Calculated properties

We ran r²SCAN on r²SCAN+rVV10 geometries on a Cl atom (bonded to 3 Ta of the surface) of reacted MoO2Cl2 (split into ClMo (on Ta), 2 × O (on Ta) and Cl (on Ta)) on bare θ-TaN(0001), ending in Ta (surface concentration Γ = 1.12 nm⁻²) (remark: the surface is metastable, as it has a lower form; other products may be lower) and found that its Bader charge of Cl (ground state) is -0.64 e, its Bader charge of Cl (with the core hole, counting its charge) is -0.10 e and its adsorbate's gain of Bader electrons with the core hole (which overstates the charge transfer) is 0.56.